Simulation summary

gaseous MoF6 (name: molybdenum hexafluoride) was studied in PBE0-D3(BJ)//ωB97X-D3(BJ) (remark: not checked against measurements), where its vertical ionization potential equals 14.97 eV, its adiabatic ionization potential equals 13.46 eV, its electron affinity (vertical) equals 3.49 eV, its adiabatic electron affinity (AEA) equals 4.00 eV and its vertical detachment energy (VDE) of the anion equals 4.45 eV.

Within B2GP-PLYP-D3(BJ)//ωB97X-D3(BJ), the gas-phase dissociative ionization e⁻ + SeO2Br2 → SeOBr2⁺ + O + 2 e⁻ (remark: not checked against measurements) is found to have a thermochemical threshold E_th(0 K) of 12.78 eV.

The reaction MoO2(acac)2 → C10H13MoO6* + H* (by C-H scission; MoO2(acac)2 = bis(acetylacetonato)dioxomolybdenum) at a full inhibitor layer of aniline (bound by aniline → C6H6N* + ½ H2; 2.0 per nm²) on clean W(110) (1.48 nm² supercell, gas pressure 10 Pa) was studied in transition-state theory on optB88-vdW//r2SCAN+rVV10 (remark: not checked against measurements; with estimated vibrations), where its k_B T² d ln k/dT for the reaction from the adsorbed state at 250 °C equals 1.82 eV, its log10 of the forward rate constant from the adsorbed state (s⁻¹) at 250 °C equals -4.4, its base-10 logarithm of the reverse rate coefficient in s⁻¹ at 250 °C equals 1.3 and its lg of the reactive collision probability at the surface at 250 °C equals 0.0.

gaseous Cr(acac)3⁻ (quintet, anion of: tris(acetylacetonato)chromium) was studied in B2GP-PLYP-D3(BJ)//ωB97X-D3(BJ) (remark: the triplet is spin-contaminated, so the true gap may differ much; a ground state's spin is unsure), where its E(triplet) − E(quintet) equals 0.17 eV.

An O atom (bonded to 3 Ga; 2.87 Å from the defect) at interstitial H (charge +1; as a hydroxyl; nearest metals Zn at 2.2 Å, Zn at 2.4 Å, In at 2.5 Å, Ga at 2.7 Å and Ga at 2.8 Å) in am-InGaZnO4 was studied in r2SCAN (remark: not checked against measurements; a learned potential made the glass; without the cell's charged background, about 0.2 eV higher per unit of positive charge; with the core hole its sign may differ), where its initial-state oxygen 1s core-electron binding energy minus its mean value in the film without defects equals 0.22 eV and its initial-state O 1s core-level binding energy shift relative to the same atom in the defect-free structure equals -0.27 eV.

The reaction MoO2Cl2 → MoO2Cl* + Cl* at a full inhibitor layer of trimethoxy(phenyl)silane (bound by SiPh(OMe)3 → SiC8H11O2* + CH3O*; 1.1 per nm²), less one molecule per cell, on clean TiN (100) facet (1.78 nm² supercell, gas pressure 10 Pa) was studied in transition-state theory on optB88-vdW//r2SCAN+rVV10 (remark: not checked against measurements; the product can fall back, so it assumes a further step that takes 1 s; with estimated vibrations), where its base-10 logarithm of the per-site net rate in s⁻¹ at 250 °C, assuming no competing reactions equals -2.1, its base-10 logarithm of the per-site net rate in s⁻¹ at 400 °C, assuming no competing reactions equals -1.4 and its base-10 logarithm of the per-site net rate in s⁻¹ at 550 °C, assuming no competing reactions equals -1.0.

the reaction Mo(NH3)F* → MoF* + NH3* on Mo/N-terminated β-Mo2N(001) was studied in harmonic transition-state theory on optB88-vdW//rev-vdW-DF2 (remark: the same calculation in rev-vdW-DF2 missed its lab check on barriers; the program warned about an electronic state), where its log10(k_rev/s⁻¹) at 300 °C, per site at unit coverages equals 6.5.

The vacancy-aluminum pair (V_Y–Al_Y) in cubic Y2O3 (charge -3, C1 symmetry, further mode above the host's phonon bands: the 2nd highest of 2, largest on an O with 1 Al, 2 Y and 1 O as neighbours) was studied in r2SCAN, where its harmonic wavenumber equals 647 1/cm.

Within HSE06 on r2SCAN+rVV10 geometries, a free-standing HfO2 slab (parent phase: monoclinic P21/c, orientation: (100), cation layers: 6) (HCl adsorbed on both faces, 1 per 27 Å² on each) (remark: not checked against measurements; sensitive to the arrangement of H; the k-mesh can miss a band edge) is found to have an E_vac − E_VBM averaged over both surfaces of 9.02 eV, an electron affinity E_vac − E_C (avg. of both sides) of 3.75 eV and a calculated electronic band gap (counting any surface states) of 5.28 eV.

Within RPBE on r2SCAN geometries, diffusion of interstitial cobalt in TaB2 (P6/mmm, no. 191) (remark: not checked against measurements) is found to have an in-plane migration barrier, (001) plane of 3.01 eV, a 3D migration barrier of 3.18 eV, a solution energy at the highest saddle point, relative to bulk Co of 6.81 eV, an energy cost of the true interstitial over the most stable form, where it replaces a host atom on its site of 2.77 eV and a migration barrier for purely interstitial diffusion, without occupying a host lattice site of 0.24 eV.

rock salt AlN with Mg on 33.3% of the cation sites and V on 16.7% of the cation sites (stress-free, one quasi-random Al24Mg16V8N48 cell) was studied in HSE06 on r2SCAN+rVV10 geometries (remark: the same calculation in r2SCAN+rVV10 missed its lab check), where its total energy relative to the wurtzite structure equals 75.6 meV per formula unit.

A full inhibitor layer of aniline (bound by aniline + OH* → C6H6N* + H2O) on wz-CoO(0001) with 5.7 bridging OH nm⁻², as a model of the native oxide on cobalt (3.6 molecules per nm² in a 1.40 nm² surface cell) was studied in r2SCAN+rVV10, where its van der Waals surface coverage equals 0.86, its maximum pinhole diameter equals 2.7 Å and its average layer height above the surface, taken at the molecules' uppermost atoms equals 4.3 Å.